First-principles data

When an O vacancy near the interface of SiO2 on Si0.75Ge0.25(001) strained to Si (0.1 Å into the amorphous SiO2 from interface 1, total charge +1, reaction: Si-H-Si → Si-Si + H on a nearby anion) is calculated with DFT (r2SCAN) (remark: one path at one site in one model; not checked against measurements), the reaction energy, ΔE is 0.83 eV.